Calculated properties

With vdW-DF-C09, we obtain for FeNi₂O₃ (iron nickel oxide) [P3̄m1, trigonal] (remark: not the ground state) a net magnetization of 1.1 μB per atom. With DFT-PBE, we obtain for MnZnOS [P3m1, trigonal] (under uniaxial strain of -0.75% in the [0001] direction) a net magnetization of 1.2 μB per atom. Calculations on corundum V₂O₃ [R3̄c, rhombohedral] (under biaxial strain of -0.75% in the (0001) plane) with DFT (LDA) yield a net magnetization of 0.4 μB per atom. Calculations on AgCrS₂ (silver chromium sulfide) [R3m, rhombohedral] (under biaxial strain of +2% in the (0001) plane) with DFT-r2SCAN yield a net magnetization of 0.8 μB per atom. Calculations on LiAgFeTe₂ (lithium silver iron telluride) [C2/m, monoclinic] (at 1.5 GPa) with DFT-PBEsol (remark: not the ground state) yield a net magnetization of 0.6 μB per atom. Calculations on Sr2CoAu2O6 [I4/mmm] with DFT-r2SCAN yield a net magnetization of 0.0 μB per atom. With DFT-r2SCAN, we obtain for Mn₃PtN (manganese platinum nitride) [R3̄m, rhombohedral] a net magnetization of 0.0 μB per atom. With DFT (LDA), we obtain for ErRh3C [Pm-3m] a net magnetization of 0.6 μB per atom. Calculations on LiFeTaO₄ (lithium iron tantalum oxide) [P4₁22, tetragonal] with DFT-r2SCAN yield a net magnetization of 0.0 μB per atom. With DFT-r2SCAN, we obtain for Rb4V2O5 [P21/c] a net magnetization of 0.0 μB per atom. Calculations on MnCrP2 [P-6m2] (at 3 GPa) with DFT-PBEsol yield a net magnetization of 0.0 μB per atom. With DFT-PBE, we obtain for FeCoB₂ (iron cobalt boride) [Pmc2₁, orthorhombic] a net magnetization of 0.3 μB per atom.